Computed values

[hybrid DFT (HSE06)] Ge dangling bond (backed by two Si and one Ge) with added OH near the interface of SiO2 on relaxed Si0.5Ge0.5(001), distance from interface 2 into the Si0.5Ge0.5: 0.5 Å (remark: one site in one model; the site was built around H, so may be tight; a lower structure may be missing; the passivant doesn't stay bonded at the defect; the defect moves or rebonds away from this site; its rebonding leaves an atom further out short of a bond; its depth differs with its charge; not checked against measurements): binding energy (positive if bound) relative to a free OH radical, charge -1 before and after = 2.31 eV
[hybrid DFT (HSE06)] SiO2 on Si0.75Ge0.25(110) coherently strained to Si, Si dangling bond (backed by three Si, a centre of the Pb family) with added OH near the interface, distance from interface 1 into the Si0.75Ge0.25: 1.0 Å (remark: one site in one model; the site was built around H, so may be tight; a lower structure may be missing; its depth differs with its charge; not checked against measurements): binding energy (positive if bound) relative to a free OH radical, charge 0 before and after = 4.57 eV, Eb (positive = bound) vs. free OH radical, EF = E_VBM of Si0.75Ge0.25 = 4.57 eV, energy released on binding a free OH radical, Fermi level at the middle of the Si0.75Ge0.25 band gap = 4.57 eV, energy released on binding a free OH radical, EF at the CBM of Si0.75Ge0.25 = 4.32 eV
[DFT (r2SCAN)] Ga dangling bond (backed by two As and one O) with added OH near the interface of Al2O3 on cation-terminated In0.5Ga0.5As(001), in In0.5Ga0.5As, 0.3 Å from the lower cation-terminated In0.5Ga0.5As(001)/Al2O3 interface (no. 2) (remark: one site in one model; the site was built around H, so may be tight; a lower structure may be missing; the passivant also bonds to other atoms; not checked against measurements): binding energy (positive if bound) relative to a free OH radical, charge 0 before and after = 4.47 eV, Eb (positive = bound) vs. free OH radical, EF = E_VBM of In0.5Ga0.5As = 3.61 eV, energy released on binding a free OH radical, Fermi level at the middle of the In0.5Ga0.5As band gap = 3.70 eV, energy released on binding a free OH radical, EF at the CBM of In0.5Ga0.5As = 3.80 eV
[DFT (r2SCAN)] Ga dangling bond (backed by three N) with added OH near the interface of HfO2 on GaN(0001), at a depth of 0.7 Å in GaN, measured from interface 1 between its Ga face (0001) and HfO2 (remark: one site in one model; the site was built around H, so may be tight; a lower structure may be missing; the passivant also bonds to other atoms; its depth differs with its charge; not checked against measurements): binding energy (positive if bound) relative to a free OH radical, charge 0 before and after = 4.93 eV, Eb (positive = bound) vs. free OH radical, EF = E_VBM of GaN = 2.75 eV, energy released on binding a free OH radical, Fermi level at the middle of the GaN band gap = 3.93 eV, energy released on binding a free OH radical, EF at the CBM of GaN = 4.93 eV
[HISS] N vacancy with added OH near the interface of Si3N4 on the polar faces of GaN, at a depth of 1.4 Å in GaN, measured from interface 1 between its Ga face (0001) and Si3N4 (remark: one site in one model; a lower state of another sort isn't counted; the passivant doesn't stay bonded at the defect; not checked against measurements): energy released on binding a free OH radical, EF at the CBM of GaN = 5.35 eV